We ran r2SCAN+rVV10 on cubic HgGa2O4 (space group Fd-3m) and found that its computed VBM–CBM gap is 1.2 eV.

We ran HSE06 on BaMg6Hg2 (space group P4/mmm) and found that its computed VBM–CBM gap is 0.0 eV.